Calculated properties

optB88-vdW//r²SCAN+rVV10 run on clean tungsten (110) surface, bis(cyclopentadienyl)dimethylhafnium adsorbed on a full inhibitor layer of butanethiol (bound by BuSH → C4H9* + S* + ½ H2; 2.7 per nm²), 1.48 nm² cell (remark: not checked against measurements) finished: molecular E_ads, negative for exothermic adsorption = -0.96 eV
rev-vdW-DF2//r²SCAN+rVV10 run on amorphous SiO₂ with 4.1 OH per 100 Å² of surface, tetrakis(dimethylamido)hafnium adsorbed on a full inhibitor layer of (3-aminopropyl)triethoxysilane (bound by APTES + H* → SiC7H18NO2* + C2H6O; 1.4 per nm²), 1.45 nm² cell (remark: not checked against measurements; one patch of a glass that a learned potential made; the slab has a lower form) finished: molecular E_ads, negative for exothermic adsorption = -0.60 eV
HSE06-D3(BJ)//r²SCAN+rVV10 run on amorphous Al2O3 with 7.2 OH per nm², MoO2Cl2 adsorbed on a full inhibitor layer of hexanethiol (bound by HexSH + OH* → C6H13S* + H2O; 4.5 per nm²), less one molecule per cell,, 1.11 nm² cell (remark: not checked against measurements; includes a rearrangement of the surface; one patch of a glass that a learned potential made; the slab has a lower form) finished: molecular E_ads, negative for exothermic adsorption = -0.66 eV
r²SCAN+rVV10 run on pristine (100) surface of TiN, MoF6 adsorbed on a full inhibitor layer of aniline (bound by aniline → C6H6N* + ½ H2; 4.5 per nm²), less one molecule per cell,, 1.78 nm² cell (remark: not checked against measurements; it binds more strongly between the inhibitors; the adsorbed precursor is ionized, so this holds only at about one per cell) finished: molecular E_ads, negative for exothermic adsorption = -1.53 eV
HSE06-D3(BJ)//r²SCAN+rVV10 run on amorphous Si3N4 with 4.3 NH2 and 4.3 NH per nm², RuO4 adsorbed on a full inhibitor layer of butanal (bound by butanal → C4H8O*; 0.9 per nm²), 1.16 nm² cell (remark: not checked against measurements; one patch of a glass that a learned potential made; the slab has a lower form) finished: molecular E_ads, negative for exothermic adsorption = -0.73 eV
rev-vdW-DF2//r²SCAN+rVV10 run on bare Ru(0001), bis(ethylcyclopentadienyl)ruthenium adsorbed on a full inhibitor layer of 1,2,4-triazole (bound by triazole → C2H3N3*; 3.8 per nm²), 1.57 nm² cell (remark: not checked against measurements) finished: molecular E_ads, negative for exothermic adsorption = -0.71 eV
ωB97M-V//r²SCAN+rVV10 run on amorphous HfO₂ with 6.7 OH per 100 Å² of surface, benzenethiol adsorbed, 1.19 nm² cell (remark: not checked against measurements; one patch of a glass that a learned potential made) finished: molecular E_ads, negative for exothermic adsorption = -1.10 eV
rev-vdW-DF2//r²SCAN+rVV10 run on bare Mo(110), bis(ethylcyclopentadienyl)ruthenium adsorbed on a full inhibitor layer of butylphosphonic acid (bound by BuPO3H2 → PC4H10O3* + ½ H2; 5.9 per nm²), less one molecule per cell,, 1.54 nm² cell (remark: not checked against measurements; the reference layer relaxed to a lower form) finished: molecular E_ads, negative for exothermic adsorption = -0.57 eV